Computed values

Formula, Symmetry, Theory, Remark, Result
Hf2V3N5 (hafnium vanadium nitride), No. 166, RPBE, doubtful: it includes the strain energy of another functional's geometry, formation energy -1.20 eV/atom
ordered In0.2Ga0.8P0.6Sb0.4, No. 8, SevenNet-0 (machine-learned potential), without LO-TO splitting, highest zone-center phonon 331 cm-1